Calculated properties

| formula | system | functional | remark | result |
|---|---|---|---|---|
| beta-Si3N4 | aluminum replacing silicon, net magnetization 1 μB (q = 0), 0 μB (q = -1) | HSE06 | such values missed their lab check | accepting-mode phonon energy ħΩ for charge state 0, along the 0/-1 configuration coordinate 59 meV; energy released on relaxing charge state -1 from the equilibrium geometry of charge state 0 to its own 0.87 eV; electron–phonon coupling strength (Huang–Rhys factor) in charge state -1, from the geometry of charge state 0 11; accepting-mode phonon energy ħΩ for charge state -1, along the 0/-1 configuration coordinate 70 meV; photoluminescence linewidth at 0 K for recombination of a conduction-band electron with the defect in charge state 0 0.65 eV |
| m-ZrO2 | calcium replacing zirconium, net magnetization 0 μB (q = 0), 1 μB (q = -1) | HISS | one charge is never the lowest (negative U); one vibration describes it poorly; such values missed their lab check | accepting-mode phonon energy ħΩ for charge state 0, along the 0/-1 configuration coordinate 86 meV; electron–phonon coupling strength (Huang–Rhys factor) in charge state -1, from the geometry of charge state 0 100; accepting-mode phonon energy ħΩ for charge state -1, along the 0/-1 configuration coordinate 38 meV |